## Ba2AlGe (P21/m)
DFT (r2SCAN) results
net moment: 0.0 μB/atom

## Y<sub>8</sub>PdAu<sub>2</sub> (C2/m)
DFT (r2SCAN) results
net moment: 0.0 μB/atom

## SrLaZn (I4mm)
DFT (r2SCAN) results
net moment: 0.0 μB/atom

## Pu<sub>2</sub>N<sub>2</sub>Se (P6<sub>3</sub>/mmc)
DFT (r2SCAN) results
net moment: 1.6 μB/atom